Computed values

compound	case	method	remark	result
amorphous InGaZnO4	O atom (bonded to 2 In and 1 Ga at 1.83 to 2.25 Å), defect-free, quenched sample 3	r2SCAN with semicore states	such values missed their lab check; a learned potential made the glass	quadrupole coupling C_Q of ¹⁷O 3.35 MHz
OH-terminated amorphous SiO<sub>2</sub> (4.1 OH nm⁻²)	reaction O-[C4H12NSi]* + Hf(NMe2)4 → O-Hf(NMe2)3* + [C4H12NSi]NMe2 (Hf(NMe2)4 = tetrakis(dimethylamido)hafnium) at a full inhibitor layer of bis(dimethylamino)dimethylsilane (bound by SiMe2(NMe2)2 + H* → SiC4H12N* + C2H7N; 2.1 per nm²), less one molecule per cell,, in-plane cell area 1.45 nm²	HSE06-D3(BJ)//r2SCAN+rVV10	not checked against measurements; one patch of a glass that a learned potential made; the reference layer relaxed to a lower form; the slab has a lower form	transition-state energy (relative to the separated reactants) 0.83 eV; activation barrier (from the adsorbed state) 1.74 eV; reaction energy (from the separated reactants to the adsorbed products) -0.81 eV; reaction energy (from the separated reactants to the separated products) -0.42 eV